| crystal | symmetry | case | functional | remark | heat of formation [eV/atom] | experimental value |
|---|---|---|---|---|---|---|
| Ba<sub>2</sub>SiSe<sub>2</sub>S<sub>3</sub> | Cm | - | DFT (r2SCAN) | - | -1.53 | - |
| RuCo<sub>4</sub>Rh<sub>4</sub> | Cm | - | DFT (r2SCAN) | doubtful: it includes the strain energy of another functional's geometry | 0.11 | - |
| Nb<sub>2</sub>CSe<sub>2</sub> | R-3m | - | r2SCAN+rVV10 | - | -0.94 | - |
| K<sub>2</sub>LiInAs<sub>2</sub> | Cmce | - | PET-MAD-S 1.6 (machine-learned potential) | - | -0.73 | - |
| LiAg<sub>4</sub>Zn<sub>4</sub> | I4/mmm | - | DFT (LDA) | doubtful: it includes the strain energy of another functional's geometry | -0.10 | - |
| CrMn<sub>2</sub>Co | P4/mmm | - | MACE-MPA-0 (machine-learned potential) | - | -0.03 | - |
| Fe5Ge | P-3m1 | - | hybrid DFT (HSE06) | doubtful: it includes the strain energy of another functional's geometry | 0.01 | - |
| Lu<sub>6</sub>PS<sub>4</sub> | Cmcm | - | PET-OMAD-S (machine-learned potential) | - | -1.64 | - |
| Pd5PtSn8 | P2/m | - | DFT (r2SCAN) | doubtful: it includes the strain energy of another functional's geometry | -0.43 | - |
| C15 NbCr2 | Fd-3m | - | optB88-vdW | doubtful: it includes the strain energy of another functional's geometry | -0.02 | formation enthalpy = -20.9 kJ/mol |
| PtCu<sub>2</sub>Ag<sub>3</sub> | Cm | - | DFT (PBEsol) | - | 0.03 | - |
| MgLa3Al2 | P-3m1 | - | hybrid DFT (HSE06) | doubtful: it includes the strain energy of another functional's geometry | -0.37 | - |
| LiFeSnPbO6 | R3 | - | SCAN | doubtful: it includes the strain energy of another functional's geometry | -1.59 | - |
| Sc<sub>8</sub>CdAg<sub>3</sub> | C2/m | - | DFT (LDA) | doubtful: it includes the strain energy of another functional's geometry | -0.13 | - |
| PoBiBr | P3m1 | two-dimensional crystal, 1 ML | r2SCAN+D3(BJ) | - | -0.48 | - |
| Pd3PtNi4Ge2Ti2 | I4mm | - | DFT (PBEsol) | - | -0.42 | - |
| Ca3PdIn3Ge2 | P-62m | - | r2SCAN+SOC | doubtful: it includes the strain energy of another functional's geometry | -0.71 | - |
| TiIr<sub>4</sub>Al<sub>5</sub> | P4/mmm | - | DFT (PBEsol) | - | -0.83 | - |
| NbWSi2C4 | P3m1 | - | hybrid DFT (HSE06) | doubtful: it includes the strain energy of another functional's geometry | 0.13 | - |
| Ca<sub>2</sub>La<sub>2</sub>Ir<sub>8</sub>As<sub>7</sub>P | I4mm | - | DFT (PBEsol) | - | -0.65 | - |
| Ti2Si | P63/mmc | - | DFT (PBEsol) | - | -0.70 | - |
| Ti<sub>2</sub>WRh | P4/mmm | - | r2SCAN+rVV10 | - | -0.48 | - |
| InAu2Sb | R-3m | - | PET-OMAD-S (machine-learned potential) | - | -0.04 | - |
| Mg<sub>5</sub>Au<sub>3</sub> | I4/mcm | - | r2SCAN+SOC | doubtful: it includes the strain energy of another functional's geometry | -0.56 | - |
| LaNi2Ga5 | Immm | - | PET-OMat-S (machine-learned potential) | - | -0.52 | - |
| MgCd<sub>3</sub>STe<sub>3</sub> | R3m | - | PET-OMat-S (machine-learned potential) | - | -0.58 | - |
| Ta<sub>3</sub>NbC<sub>5</sub> | Cm | - | DFT (r2SCAN) | - | -0.25 | - |
| KAcSeTe | R3m | - | hybrid DFT (HSE06) | - | -1.86 | - |
| Ag<sub>2</sub>SnSe<sub>3</sub> | Fdd2 | - | DFT (LDA) | doubtful: it includes the strain energy of another functional's geometry | -0.16 | - |
| Tl<sub>2</sub>InWO<sub>3</sub>F<sub>3</sub> | R3 | - | DFT (r2SCAN) | - | -2.04 | - |
| Rb₃RhCl₂F₄ | C2/m, monoclinic | - | rev-vdW-DF2 | doubtful: it includes the strain energy of another functional's geometry | -2.11 | - |
| HfZr<sub>2</sub>S<sub>6</sub> | P-31m | - | DFT (PBEsol) | doubtful: it includes the strain energy of another functional's geometry | -1.60 | - |